Zn₂SnTe₄ (space group P4̄2m), holes in the valence band / HSE06 + SOC / S at carrier concentration 1e+18 cm⁻³ and T = 600 K: -54 uV/K / S at carrier concentration 1e+19 cm⁻³ and T = 600 K: 259 uV/K / S at carrier concentration 1e+20 cm⁻³ and T = 600 K: 173 uV/K / S at carrier concentration 1e+21 cm⁻³ and T = 600 K: 77 uV/K